* Ag2ZnSnTe4 (I-4): GGA-PBEsol volume per atom 31.2 A^3/atom